HSEsol run on cubic CaCoH6Na(110) surface (F-43m, No. 216), 9.8 Å film finished: conduction band minimum below the vacuum level = 2.3 eV